pristine CoSi$_{2}$(111) terminated by a complete Si–Co–Si triple layer, surface Si atom (bonded to 3 Co and Si, and to I and Ti of the adsorbate; level with the adsorbate-free surface's top heavy atom) beside intact adsorbed TiI4, 0.91 nm⁻² coverage / r²SCAN+rVV10 (remark: partly dissociated, with a bond stretched by over 18%; at best metastable, as a reacted form is lower) / shortest bond length Si-Co: 2.26 Å / longest bond length Si-Co: 2.27 Å / bond length Si-Si: 2.59 Å / bond length Si-I (to the adsorbate): 2.83 Å / bond length Si-Ti (to the adsorbate): 3.05 Å